According to r²SCAN+rVV10, an orthorhombic (Pca2_1) HfO₂(001) ferroelectric capacitor with W(110) electrodes at zero bias (8 cation planes thick, bcc W strained to fit the film, abrupt single-domain model, polarization counted from cubic fluorite) (remark: not checked against measurements) has an out-of-plane polarization in the film's middle as a share of the bulk's of 107 %.
According to ωB97M-V//r²SCAN+rVV10, the reaction NH2(g) + H* → NH3(g) (abstraction by a radical) at a surface N adatom on H-covered AlN(0001) with a 2×2 N-adatom reconstruction (1.00 nm² cell) (remark: not checked against measurements; the surface has already gained unpaired spins) has an adsorption energy before reaction (negative if bound) of -1.83 eV.
At the RPBE//rev-vdW-DF2 level, decomposition of adsorbed Al(C₂H₅)₃ to adsorbed Al(C₂H₅)₂ and adsorbed C₂H₅ on Al/Rh-terminated RhAl(110) (remark: this method puts whole depositions too far uphill) shows a reaction energy (each species adsorbed separately) of -0.29 eV.
At the r2SCAN meta-GGA level, an O atom (bonded to 3 Ga; 2.53 Å from the defect) at an O vacancy holding two H (charge +2; as one H on metal and a hydroxyl; the missing O was bonded to 1 In and 2 Ga; nearest metals Ga at 1.6 Å, In at 2.1 Å, Ga at 2.7 Å, Ga at 3.0 Å and In at 3.2 Å) in indium gallium oxide (amorphous, 1 In per 1 Ga) (remark: not checked against measurements; a learned potential made the glass; without the cell's charged background, about 0.2 eV higher per unit of positive charge; with the core hole its sign may differ) shows an initial-state O 1s binding-energy shift (relative to its element's mean in the defect-free film) of 0.00 eV and an initial-state O 1s binding-energy shift (relative to the same atom without the defect) of 0.25 eV.
According to rev-vdW-DF2, solid Gd(C11H20NO2)3 (C11H20NO2 has SMILES COCCN=C(C)C=C([O-])C(C)(C)C) (molecular crystal, space group P21/c, 4 formula units per primitive cell) has a mean Gd-O bond length of 2.423 Å, a mean Gd-N bond length of 2.523 Å, a shortest intermolecular O-H contact of 2.29 Å, a shortest intermolecular C-H contact of 2.70 Å and a shortest intermolecular C-C contact of 3.30 Å.
At the r2SCAN meta-GGA level, Ca2MgPd2 (Immm) (remark: not checked against measurements) shows a share of the Fermi surface area (open sheets) of 96 % and a share of the Fermi surface area (closed hole pockets) of 4 %.
According to LAK, interstitial H in a stack of orthorhombic Hf0.5Zr0.5O2 between W(001) electrodes with 6.0 more O per nm² (3.1 Å inside the electrode from interface 2, 7.5×10¹³ per cm²) (remark: one site in one model; not checked against measurements) has a formation energy at the electrode's Fermi level (against H2 molecules) of 0.84 eV.
According to DFT (PBEsol), wurtzite AlN with Ca on 8.33% of the cation sites and Zr on 8.33% of the cation sites ((0001) film at -2% biaxial strain, one quasi-random Al40Ca4Zr4N48 cell, single domain) (remark: the same calculation in r2SCAN+rVV10 missed its lab check) has a piezoelectric constant d33,f of a clamped film (along its normal) of 4.34 pm/V.
At the r²SCAN on HSE06 geometries level, Cl on Si's site in diamond cubic Si (Fd-3m) (charge +2, spin 1/2, about C2v symmetry) shows a net spin on all the Cl atoms of 0.06 electrons and a net spin on all the Si atoms of 0.94 electrons.
At the PBE0-D3(BJ)/SMD//B3LYP-D4 level, aqueous-phase scission of the germanium–oxygen bond in GeCl₂(OH)-OGeH₃ (a molecular model for GeO₂) by the OH⁻ ion (3 further explicit waters, etchant at 1 mol/L, associative path) (remark: this method missed its lab check; the change with temperature is unreliable) shows a log10 of the Eyring rate per bond in s⁻¹ (80 °C, 1 mol/L of etchant) of 4.4.
At the PBE0-D3(BJ)/SMD//B3LYP-D4 level, the Si(OH)F₂-NHSiH₃ + HF reaction in water (Si–N bond breaking, silicon nitride cluster model) (3 further explicit waters, etchant at 1 mol/L, associative path) (remark: this method missed its lab check; the change with temperature is unreliable; ωB97M-V's Si-N barriers are far below those from measured etch rates) shows a log10 of the Eyring rate per bond in s⁻¹ (80 °C, 1 mol/L of etchant) of 6.0.
According to transition-state theory on optB88-vdW//r²SCAN+rVV10, the reaction [C4H7O]* + HfI4 → I* + [C4H7O]HfI3* at a full inhibitor layer of butanal (bound by butanal → C4H7O* + ½ H2; 3.8 per nm²) on Ru (0001), bare (1.57 nm² cell, gas at 10 Pa) (remark: not checked against measurements; from a constrained structure, not a true saddle; the product can fall back, so it assumes a further step that takes 1 s; the top may be a constrained point on the way into the layer; with estimated vibrations) has a log10 of the net rate per site in s⁻¹, ignoring competing reactions (150 °C) of 2.3, a log10 of the net rate per site in s⁻¹, ignoring competing reactions (250 °C) of 1.1 and a log10 of the net rate per site in s⁻¹, ignoring competing reactions (350 °C) of -1.3.
According to r²SCAN+rVV10, the reaction SiH2* → Si* + H2(g) (elimination from an adsorbed fragment; the group's H leaves with one of its own H atoms) bridging neighbouring atoms of two dimers in one row (Ge and Ge) on otherwise H-terminated Si(001)-(2×1) with a top layer of Ge (2.36 nm² cell) (remark: not checked against measurements) has a reaction energy (to the separated products) of 1.22 eV, a reaction energy (to the adsorbed products, before desorption) of 1.21 eV and a desorption energy of the gaseous product of 0.01 eV.
At the rev-vdW-DF2 level, W(NtBu)2(NMe2)2 adsorbed on bare NiSi(010), in the setting Pnma, whose b is the shortest axis (coverage 0.44 per nm², intact) (remark: not checked against measurements; partly dissociated, with a bond stretched by over 18%; the thin slab distorts; the surface is metastable, as it has a lower form) shows an adsorption energy (negative if bound) of -3.19 eV.
At the RPA@PBEsol//r²SCAN+rVV10 level, the SiH₄ adsorbate on a (111) diamond face whose top carbon atoms each carry one hydrogen atom (coverage 1.14 per nm², intact) (remark: not checked against measurements) shows an adsorption energy (negative if bound) of -0.11 eV.
According to optB88-vdW//rev-vdW-DF2, SiH₂Cl₂(ads) → SiH₂Cl(ads) + Cl(ads) on Si-terminated NiSi₂(111) (remark: the same calculation in rev-vdW-DF2 missed its lab check) has an activation barrier from the adsorbed reactant of 0.60 eV and an energy of the transition state relative to the gas-phase reactant of 0.15 eV.